Computed values

At the GLLB-SC level, chalcopyrite zinc germanium dinitride shows a direction-averaged hole mass m_h (harmonic mean) of 0.497 m₀.